Simulation summary

rhombohedral ordered K0.5Na0.5O3At (R3) / LDA (remark: doubtful) / energy of mixing from KO3At and NaO3At in the R3c structure 16.06 meV/atom